At the r2SCAN level, BeCN2 (space group I-42d) shows an αa (300 K) of 10.4 ppm/K, an axial thermal expansivity (1/b)(db/dT) at 300 K of 10.4 ppm/K and a c-axis CTE at 300 K of -3.2 ppm/K.
According to r2SCAN, chalcopyrite MgSiP₂ has an αa (300 K) of 8.4 ppm/K, an axial thermal expansivity (1/b)(db/dT) at 300 K of 8.4 ppm/K and a c-axis CTE at 300 K of -5.4 ppm/K.
According to r2SCAN, ScFe₆Ga₆ (space group Immm) has an αa (300 K) of 13.6 ppm/K, an axial thermal expansivity (1/b)(db/dT) at 300 K of 13.4 ppm/K and a c-axis CTE at 300 K of 13.3 ppm/K.
At the r2SCAN level, β-Si3N4 (space group P63/m) shows an αa (300 K) of 1.0 ppm/K, an axial thermal expansivity (1/b)(db/dT) at 300 K of 1.0 ppm/K and a c-axis CTE at 300 K of 1.4 ppm/K. Measurements on it find a linear thermal expansion coefficient of 3.23 10⁻⁶/K (β, in the basal plane, 273 to 1273 K) and a linear thermal expansion coefficient of 3.37 10⁻⁶/K (β, hexagonal, along c).
According to r2SCAN+rVV10, CuAlTe2 (space group I-42d) has an αa (300 K) of 8.6 ppm/K, an axial thermal expansivity (1/b)(db/dT) at 300 K of 8.6 ppm/K and a c-axis CTE at 300 K of 6.9 ppm/K. As measured, it has a linear thermal expansion coefficient of 9.13 10⁻⁶/K (chalcopyrite, powder, 298 K, average over directions, (2a+c)/3, X-ray diffraction) and a linear thermal expansion coefficient of 5.67 10⁻⁶/K (chalcopyrite, powder, along c, 298 K, X-ray diffraction).
According to r2SCAN, CdSiP₂ chalcopyrite has an αa (300 K) of 7.9 ppm/K, an axial thermal expansivity (1/b)(db/dT) at 300 K of 7.9 ppm/K and a c-axis CTE at 300 K of -0.5 ppm/K. As measured, CdSiP2 (I-42d) has a linear thermal expansion coefficient of 11 10⁻⁶/K (along a, 300 to 570 K) and a linear thermal expansion coefficient of 0 10⁻⁶/K (along c, 300 to 570 K).
At the r2SCAN+U level, double perovskite Y₂CoMnO₆ shows an αa (300 K) of 10.2 ppm/K, an axial thermal expansivity (1/b)(db/dT) at 300 K of 3.4 ppm/K and a c-axis CTE at 300 K of 11.6 ppm/K.
According to r2SCAN, CuAu-ordered Ga₀.₅Al₀.₅As has an αa (300 K) of 5.5 ppm/K, an axial thermal expansivity (1/b)(db/dT) at 300 K of 5.5 ppm/K and a c-axis CTE at 300 K of 5.3 ppm/K.
At the r2SCAN level, ZnAl₄As₄Se (space group R3m) shows an αa (300 K) of 5.0 ppm/K, an axial thermal expansivity (1/b)(db/dT) at 300 K of 5.0 ppm/K and a c-axis CTE at 300 K of 5.5 ppm/K.
At the r2SCAN+rVV10 level, Ta₂Se (space group P4/nmm) shows an αa (300 K) of 7.4 ppm/K, an axial thermal expansivity (1/b)(db/dT) at 300 K of 7.4 ppm/K and a c-axis CTE at 300 K of 17.4 ppm/K.
According to r2SCAN, tetragonal Y₂Ge₂O₇ has an αa (300 K) of 4.7 ppm/K, an axial thermal expansivity (1/b)(db/dT) at 300 K of 4.7 ppm/K and a c-axis CTE at 300 K of 2.9 ppm/K.
According to r2SCAN, CaSi2O5 (space group P-1) has an αa (300 K) of 14.1 ppm/K, an axial thermal expansivity (1/b)(db/dT) at 300 K of 4.6 ppm/K and a c-axis CTE at 300 K of 8.1 ppm/K.